DFT results

RhNiCu2 (Fm-3m, No. 225) / PBEsol (remark: without LO-TO splitting) / top optical phonon 256 cm⁻¹
Pd (palladium), biaxial ε∥ = +1.5%, (111) plane / r2SCAN / lattice constant a 3.928 Å / density 11.67 g/cm³ / mean distance to the nearest neighbour 2.749 Å / shortest distance from Pd to its first shell of neighbours 2.749 Å / longest distance from Pd to its first shell of neighbours 2.805 Å / strain normal to the (111) plane -1.561 % [experimental value: unstrained Pd (Fm-3m): density 12.02 g/cm³ (at STP); unstrained Pd (cubic, Fm-3m): a = 3.89 Å]
BaCaPF (P4/nmm, No. 129) / PBEsol / mean electron mass 1.16 electron masses
LiTaRuSi (F-43m, No. 216) / rMS-RPBEl / calculated band gap 0.6 eV